Relaxed structures from a DFT study of Sn on Zn's site in MgZn3Se4 (P-43m)

They can include metastable forms and reference structures, such as a clean host or a free molecule. Learned potentials proposed many of the starting structures, and made any amorphous part.

A periodic cell (Mg6Se24SnZn17, charge -3, net moment 1 μB), relaxed in DD-RSH-CAM:
48
Lattice="-5.7376 -5.7376 5.7376 -5.7376 5.7376 5.7376 -5.7376 0 -11.4751" pbc="T T T"
Se -7.462 1.37 -7.317
Se -9.994 -1.502 -7.057
Mg -5.651 0.293 -5.934
Zn -8.642 2.839 -5.796
Zn -8.491 -2.928 -5.697
Mg -11.449 5.692 -5.679
Se -9.933 -4.345 -4.365
Se -7.053 -1.361 -4.429
Se -10.063 1.456 -4.293
Se -4.195 1.404 -4.163
Zn -8.422 0.136 -2.997
Zn -5.736 -2.834 -2.946
Zn -14.307 -0.046 -2.898
Zn -11.489 2.88 -2.85
Zn -2.929 -0.079 -2.726
Sn -11.171 -2.477 -2.076
Se -7.059 1.752 -1.596
Se -12.86 1.407 -1.476
Se -10.008 4.327 -1.516
Se -4.423 -1.477 -1.35
Se -8.818 -0.916 -0.887
Zn -9.194 -3.42 -0.664
Mg -11.225 -0.185 -0.263
Mg -6.267 -0.162 -0.071
Zn -8.626 2.875 -0.061
Se -12.866 -1.466 1.272
Se -4.538 1.329 1.319
Se -10.018 1.467 1.425
Se -1.522 -1.472 1.483
Se -7.261 4.275 1.501
Se -7.187 -1.579 1.777
Zn -11.331 -2.691 2.726
Zn -14.27 -0.066 2.711
Zn -3.114 -0.057 2.774
Zn -5.757 2.825 2.836
Zn -8.547 0.052 2.893
Zn -5.763 -2.905 3.117
Se -12.853 1.362 4.155
Se -4.327 4.261 4.234
Se -10.047 -1.331 4.29
Se -7.269 -4.372 4.425
Se -7.214 1.53 4.36
Zn -8.803 -2.907 5.724
Mg -5.837 -0.077 5.799
Mg -11.528 0.029 5.812
Zn -8.71 2.86 5.807
Se -7.386 -1.53 7.093
Se -10.084 1.469 7.314
